Calculated properties

Mg2Rh2Ge [Immm]; DFT-r2SCAN; states at the Fermi level per eV per atom of its element (Rh 4d) 0.44; states at the Fermi level per eV per atom of its element (Ge 4s) 0.083; states at the Fermi level per eV per atom of its element (Ge 4p) 0.44
MgPtAsO6 [P-31c]; DFT-r2SCAN; states at the Fermi level per eV per atom of its element (Pt 5d) 0.87; states at the Fermi level per eV per atom of its element (As 4s) 0.010; states at the Fermi level per eV per atom of its element (As 4p) 0.016; states at the Fermi level per eV per atom of its element (O 2p) 0.38
Mg<sub>5</sub>Ag<sub>2</sub>In [I4/mcm]; DFT-r2SCAN; states at the Fermi level per eV per atom of its element (Ag 4d) 0.020; states at the Fermi level per eV per atom of its element (In 5s) 0.064; states at the Fermi level per eV per atom of its element (In 5p) 0.41
BaCu<sub>5</sub>Ga<sub>7</sub> [Imm2]; DFT-r2SCAN; states at the Fermi level per eV per atom of its element (Ba 5d) 0.39; states at the Fermi level per eV per atom of its element (Cu 3d) 0.091; states at the Fermi level per eV per atom of its element (Ga 4s) 0.075; states at the Fermi level per eV per atom of its element (Ga 4p) 0.25
CaFe<sub>2</sub>O<sub>2</sub>(PO<sub>4</sub>)<sub>2</sub> [Fddd]; r2SCAN+U; states at the Fermi level per eV per atom of its element (Ca 3d) 0.001; states at the Fermi level per eV per atom of its element (Fe 3d) 0.039; states at the Fermi level per eV per atom of its element (P 3p) 0.00; states at the Fermi level per eV per atom of its element (O 2p) 0.036
Sr<sub>3</sub>Pd<sub>4</sub>Zn<sub>4</sub> [I-43m]; DFT-r2SCAN; states at the Fermi level per eV per atom of its element (Sr 4d) 0.92; states at the Fermi level per eV per atom of its element (Pd 4d) 0.21; states at the Fermi level per eV per atom of its element (Zn 3d) 0.011
Nb3CoC [Cmcm]; DFT-r2SCAN; states at the Fermi level per eV per atom of its element (Nb 4d) 0.76; states at the Fermi level per eV per atom of its element (Co 3d) 0.64; states at the Fermi level per eV per atom of its element (C 2p) 0.060
La<sub>4</sub>BiTe<sub>2</sub>Se [P2/m]; r2SCAN+rVV10; states at the Fermi level per eV per atom of its element (Se 4p) 0.040